{"formula": "atomic Co adsorbed on Co/Si-terminated CoSi(100) precovered with 15.4 Si per nm²", "case": "1.17 nm² surface supercell", "xc": "rev-vdW-DF2", "remark": "the surface itself rearranges; the layer rearranges into a higher form than its reference, and a lower one may exist", "shortest bond from adsorbate Co to surface Si [Å]": 2.24, "shortest bond from adsorbate Co to surface Co [Å]": 2.67}
{"formula": "Co/Si-terminated CoSi2(110) with adsorbed CoCl", "xc": "rev-vdW-DF2", "shortest bond from adsorbate Co to surface Si [Å]": 2.35, "shortest bond from adsorbate Co to surface Co [Å]": 2.57, "shortest bond from adsorbate Cl to surface Si [Å]": 2.48, "shortest bond from adsorbate Cl to surface Co [Å]": 2.50, "Co-Cl bond length within the adsorbate [Å]": 2.38}